Simulation summary

Q: What does DFT-HSE06 give for C on O's site next to Ti on Hf's site in HfO2 (Pca21) (charge -1, spin 1/2, on the O site with 3 Hf at a mean 2.10 Å, about C1 symmetry, nucleus: Hf with 6 O at 2.03 to 2.29 Å and 1 C at 2.25 Å, 2.25 Å from the atom with the most spin) (remark: hardly checked against measurements for such a metal; this charge is never the stable one; the electron may be partly the host's own; the isotropic part lacks core polarization)?
A: The principal ¹⁷⁷Hf hyperfine value (smallest in size) is -3.63 MHz, the principal ¹⁷⁷Hf hyperfine value (middle in size) is -6.92 MHz and the principal ¹⁷⁷Hf hyperfine value (largest in size) is -7.26 MHz.